With PBE-D4, we obtain for Zn-MOF-74 with Cu substituted at 3 of the six metal sites and N on the linker rings an E_b(PH3) of 79.6 kJ/mol, a density of 1.35 g cm⁻³, a maximum cavity diameter of 11.2 Å and a diameter of the largest free sphere (D_f) of 10 Å.